crystal  symmetry  case  functional  result  experimental value
ScLuAl2S6  P21/c, No. 14  -  SevenNet-0 (machine-learned potential)  formation energy per atom -1.39 eV atom⁻¹  -
cubic InN  -  -  DFT-PBEsol  transverse wave speed cT in a polycrystalline solid 2.768 km/s; Debye temperature from elastic wave velocities 370.3 K  InN (P63mc): Debye temperature 674 K (300 K)
B1 PbSe  -  -1% (111) biaxial strain  GW (G₀W₀@LDA)  theoretical smallest direct gap 0.485 eV  unstrained PbSe (rocksalt, Fm-3m): smallest direct gap 0.29 eV (300 K, direct)
MgZn2O3  P3m1, No. 156  under 12 GPa pressure  DFT-PBEsol  lattice parameter a 3.154 Å; cell parameter along the c axis 7.662 Å; mass per unit volume 5.109 g/cm3; mean nearest-neighbour distance 1.922 Å; minimum first-shell coordination distance d_min of Mg 1.914 Å; longest Mg–X distance (X = first-shell neighbor) 1.923 Å  -
VReS4  -  ultrathin sheet, biaxial in-plane strain ε = +1%  DFT-r2SCAN  ionisation energy 5.74 eV  -
Ga3Al3N4Sb2  P3m1  on the lattice of In3Al3N4Sb2  DFT-r2SCAN  density of states within about 0.4 eV of the Fermi energy 0.171 states/eV per atom  -
Ge4ScBi3Te10  Pm, No. 6  -  rev-vdW-DF2  average volume per atom 33.1 Å3/atom  -
Ga4Sb3N  P-43m  -  DFT-PBEsol  softest optical mode frequency at q = 0 (negative if unstable) 42.44 cm-1  -